DFT results

rigid-ion Morse (force field) predicts that the magnesium zinc oxide Mg₃ZnO₄ in Pm has an energy of mixing from ZnO and MgO in the R3m structure of -0.026 meV/atom.
DFT (LDA) gives the magnesium zinc oxide Mg₅Zn₃O₈ in Pm (remark: doubtful: it includes the strain energy of another functional's geometry) an energy of mixing from ZnO and MgO in the R3m structure of -7.686 meV/atom.